First-principles data

Formula; Symmetry; Theory; Result
LiUO3Br; Imma; r2SCAN+D4; ΔE_f -2.73 eV per atom
BaMg(PO4)F; P21/c; r2SCAN; "modulus of rigidity 28 GPa; Young's modulus E 72 GPa"